First-principles data

harmonic transition-state theory on rev-vdW-DF2 gives the reaction ZrCp2Cl2* + Al(CH3)3* → ZrCp2Cl* + Al(CH3)3Cl* on Al-terminated D023-ZrAl3(110) (remark: this method missed its lab check on barriers; the path may rise further; only an estimate, as no saddle converged) a common logarithm of the rate constant of the forward reaction in s⁻¹ per site, at 200 °C and unit coverages of 7.2, a common logarithm of the rate constant of the forward reaction in s⁻¹ per site, at 300 °C and unit coverages of 8.3, a common logarithm of the rate constant of the forward reaction in s⁻¹ per site, at 400 °C and unit coverages of 9.1 and a log10 of the backward rate constant in site⁻¹ s⁻¹ at 300 °C and unit coverages of 8.6.